Calculated properties

[LAK] EuIn2As2 (P6_3/mmc, hexagonal): spin moment of europium = 6.90 Bohr magnetons
[GGA-PBE] EuZn2P2 (P-3m1, trigonal): spin moment of europium = 6.72 Bohr magnetons
[revPBE+D3] EuCdGeSe4 (Ama2, orthorhombic): spin moment of europium = 6.76 Bohr magnetons
[revPBE+D3] fluorite europium difluoride: spin moment of europium = 6.77 Bohr magnetons